[PBEsol on HSE06 geometries] gallium monophosphide (GaP), Mg–Mg complex (Mg_Ga–Mg_Ga), charge -1, spin 1/2, about C2v symmetry, nucleus: P with 2 Ga at 2.30 to 2.31 Å and 2 Mg at 2.49 to 2.50 Å, with the most spin (remark: probably depends on the cell's size): net spin on the atom (in its Voronoi cell) = 0.194 electrons
[PBEsol on HSE06 geometries] corundum (aluminum(III) oxide), Hf–H complex (Hf_Al–H_i), charge -1, spin 1/2, about C1 symmetry, nucleus: Hf with 1 H at 1.76 Å and 6 O at 2.07 to 2.21 Å, part of the defect and with the most spin: net spin on the atom (in its Voronoi cell) = 0.465 electrons
[PBEsol on HSE06 geometries] elemental silicon (Si), In–S complex (In_Si–S_Si), charge 0, spin 1/2, about C3v symmetry, nucleus: Si with 4 Si at 2.35 to 2.37 Å, 3.76 Å from the atom with the most spin, mean of 6 alike (remark: probably depends on the cell's size): net spin on the atom (in its Voronoi cell) = 0.014 electrons
[r2SCAN on HSE06 geometries] 4H-carborundum in No. 186, Pd substitutional on Si (Pd_Si), 4H polytype, charge 0, spin 1, on the hexagonal site of Si, about Cs symmetry, nucleus: C with 3 Si at 1.86 to 1.89 Å and 1 Pd at 2.03 Å, 2.03 Å from the atom with the most spin, mean of 2 alike (remark: the ground state is unsure): net spin on the atom (in its Voronoi cell) = 0.128 electrons
[r2SCAN on HSE06 geometries] β-Si3N4 in P63/m, Si on N's site next to Ti on Si's site, charge +2, spin 3/2, on the N site with 3 Si at a mean 1.74 Å, about Cs symmetry, nucleus: Si with 4 N at 1.71 to 1.78 Å, 3.09 Å from the atom with the most spin, mean of 2 alike (remark: the ground state is unsure): net spin on the atom (in its Voronoi cell) = 0.010 electrons
[HSE06] tetragonal rutile tin(IV) oxide, Co substitutional on Sn (Co_Sn), charge 0, spin 1/2, about D2h symmetry, nucleus: Co with 6 O at 1.91 to 1.93 Å, part of the defect and with the most spin: net spin on the atom (in its Voronoi cell) = 1.167 electrons, net s spin on the atom (in its PAW sphere) = 0.008 electrons, net p spin on the atom (in its PAW sphere) = 0.016 electrons, net d spin on the atom (in its PAW sphere) = 1.137 electrons
[PBEsol on HSE06 geometries] ordered Hf0.5Zr0.5O2 in No. 7, La–W complex (La_Hf–W_Hf), polar orthorhombic phase, Hf and Zr in alternate (001) planes, charge -2, spin 3/2, about C1 symmetry, nucleus: Zr with 7 O at 2.05 to 2.31 Å, 3.46 Å from the atom with the most spin: net spin on the atom (in its Voronoi cell) = 0.023 electrons
[r2SCAN on HSE06 geometries] rutile titanium(IV) oxide, W substitutional on Ti (W_Ti), charge 0, spin 1, about Cs symmetry, nucleus: Ti with 6 O at 1.93 to 2.00 Å, 3.56 Å from the atom with the most spin: net spin on the atom (in its Voronoi cell) = 0.071 electrons